Formula  Symmetry  Theory  Maximum piezoelectric energy-harvesting FOM (e31,f)²/(ε_0ε_r) [GPa]  Hydrostatic charge constant (d_h) [pC/N]  Largest shear piezoelectric strain constant [pC/N]  max. thickness-shear k² [%]
monoclinic LiVO3 (lithium metavanadate)  P21/c, #14  a symmetry test for piezoelectricity  0.0  0.0  0.0  0.0